{"compound": "Al2SSe2", "space_group": "I41md", "system": "at 1 GPa", "method": "DFT-PBEsol", "electron effective mass [mₑ]": 0.37}